Calculated properties

Calculations on orthorhombic AgNaH₂O₂ (P2₁2₁2, #18) with GGA-PBEsol yield a lowest optical phonon at the zone centre (negative if imaginary) of 46.04 cm⁻¹, a mean electronic relative permittivity of 4.091 and a long-wavelength refractive index (mean over directions) of 2.023. Calculations on rhombohedral ZrPb₄O₆ (R3̄c, #167) with SevenNet-l3i5 (machine-learned potential) yield a formation energy of -1.54 eV per atom. With SCAN, we obtain for rhombohedral MnCdTe₂ (R3m, #160) (under 1.5 GPa pressure) a net magnetic moment of 1.25 μB per atom. With GGA-PBE, we obtain for orthorhombic TiHfPb₂O₆ (Pmm2, #25) (-1.6% (001) biaxial strain) a lowest optical phonon at the zone centre (negative if imaginary) of 46.79 cm⁻¹, a mean electronic relative permittivity of 6.111 and a long-wavelength refractive index (mean over directions) of 2.472. With r2SCAN meta-GGA, we obtain for orthorhombic NiSrOTe (Cmcm, #63) (remark: doubtful: it includes the strain energy of another functional's geometry) a formation energy of -1.28 eV per atom. With PET-OMat-S (machine-learned potential), we obtain for hexagonal Ni₆ZrHf (P6̄m2, #187) a bulk modulus of 178 GPa. With GGA-PBEsol, we obtain for monoclinic MoNbCN (C2, #5) (-3% equibiaxial strain in (001), other strain components zero) a density of states within about 0.2 eV of the Fermi level of 0.166 states/eV per atom, an energy relative to the unstrained cell of 55.52 meV/atom and a mean in-plane stress, positive in tension of -30.18 GPa. Calculations on rhombohedral yttrium orthoaluminate (R3̄c, #167) (+1% equibiaxial strain in (0001), other strain components zero) with r2SCAN meta-GGA yield a theoretical band gap of 5.65 eV.